| Crystal | Space group | Case | Theory | Remark | Result |
|---|---|---|---|---|---|
| amorphous In-Ga-Zn oxide (In:Ga:Zn = 4:1:1) | - | In atom (bonded to 6 O at 2.13 to 2.46 Å), defect-free, quenched sample 6 | r2SCAN with semicore states | such values missed their lab check, which had only other elements; a learned potential made the glass | nuclear quadrupole interaction constant C_Q(¹¹⁵In) 223 MHz |
| CH3CHI adsorbed on the Mo(110) surface precovered with 3.6 × 10^14 PF3/cm² | - | lateral cell area: 1.12 nm² | rev-vdW-DF2 | - | shortest interfacial I–Mo bond, adsorbate I to surface Mo 2.86 Å; longest C-H bond length in the adsorbate 1.11 Å; intramolecular C–C bond length of the adsorbed species 1.47 Å; r(C–I) within the adsorbate 2.14 Å |
| β-Ga2O3 | C2/m | In on Ga's site next to a vacancy of O, charge +1, spin 1/2, on the Ga site with 4 O at a mean 1.84 Å and the O site with 3 Ga at a mean 1.91 Å, about Cs symmetry, nucleus: Ga with 6 O at 1.92 to 2.08 Å, 3.53 Å from the atom with the most spin, mean of 2 alike | r2SCAN on HSE06 geometries | this charge is never the stable one | ⁶⁹Ga nuclear quadrupole coupling eQV_zz/h 12.0 MHz; local spin population from Voronoi analysis 0.003 electrons |
| zinc-blende GaAs | F-43m | silicon-tellurium pair (Si_{As}–Te_{As}), charge 0, Cs symmetry, local vibrational mode: the 2nd highest of 3 | PBEsol at r2SCAN's lattice | - | vibrational wavenumber in the harmonic approximation using a cell with 64 sites and a single k point 392 cm^-1 |
| bare rutile GeO2(110) | - | ordered monolayer of the carboxylic acid C9H18O2 (R-COOH → RCOO* + H*, R = octyl, H* on a surface anion), coverage 3.74 molecules nm⁻², 2 per surface cell | optB88-vdW on rev-vdW-DF2 geometries | not checked against measurements; sensitive to the slab's thickness | energy of reaction per attached molecule starting from the unfunctionalised substrate and the gas (negative if downhill) -2.89 eV |
| baddeleyite-type HfO2 | - | silicon-zirconium pair (Si_{Hf}–Zr_{Hf}), charge -1, spin 1/2, about C1 symmetry, nucleus: Hf with 7 O at 2.03 to 2.24 Å, 3.46 Å from the atom with the most spin | HSE06 hybrid DFT | the isotropic part lacks core polarization | ¹⁷⁷Hf A-tensor eigenvalue of smallest magnitude 14.2 MHz; intermediate-magnitude principal value of the ¹⁷⁷Hf hyperfine tensor 14.5 MHz; ¹⁷⁷Hf principal hyperfine coupling constant (largest in magnitude) 17.2 MHz |
| non-crystalline In–Ga–Zn oxide with [In]:[Ga]:[Zn] = 3:1:1 | - | O atom (bonded to 3 In and 1 Ga; 2.77 Å from the defect) at interstitial H (charge -1; as H on metal; nearest metals Zn at 1.6 Å, In at 2.3 Å, In at 2.6 Å, Zn at 3.7 Å and Ga at 3.7 Å) | HSE06 on r2SCAN geometries | such values missed their lab check; a learned potential made the glass; usually not the lowest form at this charge; includes a lasting rearrangement of the glass | ¹⁷O quadrupolar coupling constant C_Q -1.86 MHz |
| gaseous LaH(iPr)2 | - | name: hydridodiisopropyllanthanum | CCSD(T)//ωB97X-D3(BJ) | not checked against measurements | IP_vert 7.13 eV; ionization energy (adiabatic) 6.46 eV; vertical first electron affinity 0.19 eV; electron affinity (adiabatic, anion rearranged) 0.46 eV; vertical detachment energy of the isomerized anion 0.63 eV |